Q: What does r²SCAN give for the PdZnIn (101) surface (space group Pnma) (remark: on (101), O next to In and Zn, H to Pd and Zn)?
A: The r2SCAN final-state (FS) energy of H2O split into neighbouring adsorbates is -0.23 eV.